Formula & Symmetry & Theory & Density of states within about 0.2 eV of the Fermi energy [states/eV per atom] & Mean Fermi velocity ⟨v$_{F}$⟩ [10⁵ m/s] & VRH shear modulus G [GPa] & VRH-averaged elastic modulus E [GPa] & Second-order elastic constant C$_{11}$ [GPa] & Second-order elastic constant C$_{12}$ [GPa] \\
\hline
TiRuIrSn & I$\bar{4}$m2, tetragonal & GGA-PBEsol & 0.311 & 5.951 & 98.23 & 258.1 & 327.8 & 182.8 \\